First-principles data

When the (110) surface of TaNb2N5 (space group Cmcm) (against: water) is calculated with G0W0 from r2SCAN, with the vacuum from r2SCAN, the ionisation energy by G0W0 is 6.41 eV and the electron affinity by G0W0 is 4.82 eV.